[LDA] CdInO₄Sc (11-20) [R3m, #160], film thickness 8.7 Å: conduction band minimum below the vacuum level = 4.6 eV